Calculated properties

Formula & Space group & Functional & Remark & Result \\
\hline
Co6 H1 & R$\bar{3}$, #148 & r²SCAN & - & maximum magnetic moment on an individual atom 1.79 μB; magnetisation μ$_{0M}$ 1.85 T; magnitude of the spin polarization at the Fermi level 60 %; energetic preference for ferromagnetism over the lowest-lying alternative ordering 132 meV per magnetic atom \\
Co2 O5 Rb2 & Cccm, #66 & r²SCAN & - & maximum magnetic moment on an individual atom 2.66 μB; magnetisation μ$_{0M}$ 0.00 T; energetic preference for ferromagnetism over the lowest-lying alternative ordering -528 meV per magnetic atom \\
Co4 Sc3 Ta1 & Im$\bar{3}$m, #229 & GGA-PBE & - & maximum magnetic moment on an individual atom 0.81 μB; magnetisation μ$_{0M}$ 0.21 T; magnitude of the spin polarization at the Fermi level 62 %; energetic preference for ferromagnetism over the lowest-lying alternative ordering 34 meV per magnetic atom \\
A-site-ordered perovskite Mn4Cu3DyO12 & - & r²SCAN & 4f moments left out & maximum magnetic moment on an individual atom 2.70 μB; magnetisation μ$_{0M}$ 0.62 T; magnitude of the spin polarization at the Fermi level 100 % \\
Cl2 Fe2 O7 Pb5 & I4/mmm, #139 & r2SCAN+U+rVV10 & - & maximum magnetic moment on an individual atom 3.79 μB; magnetisation μ$_{0M}$ 0.00 T; energetic preference for ferromagnetism over the lowest-lying alternative ordering -276 meV per magnetic atom \\
Na2 O3 V1 & Fddd, #70 & r2SCAN+U & the magnetic order is undecided & maximum magnetic moment on an individual atom 0.82 μB; magnetisation μ$_{0M}$ 0.18 T \\
Fe1 Ni1 P2 S6 & C2, #5 & r2SCAN+rVV10 & - & maximum magnetic moment on an individual atom 3.38 μB; magnetisation μ$_{0M}$ 0.00 T; energetic preference for ferromagnetism over the lowest-lying alternative ordering -46 meV per magnetic atom \\
As2 Cu1 K4 & R$\bar{3}$m, #166 & GGA-PBE & - & maximum magnetic moment on an individual atom 0.15 μB; magnetisation μ$_{0M}$ 0.04 T; magnitude of the spin polarization at the Fermi level 74 %; energetic preference for ferromagnetism over the lowest-lying alternative ordering 0.0 meV per magnetic atom \\